First-principles data

When a neutral Sr self-interstitial in Sr3RhN3 (P6_3/m, No. 176) (simulation box of 28 atoms) is calculated with vdW-DF-cx, the DOS within ~0.4 eV of E_F is 0.627 states/eV per atom.
When Ti2V2Cu (Fmmm, No. 69) is calculated with DFT-PBEsol, the DOS within ~0.4 eV of E_F is 1.211 states/eV per atom.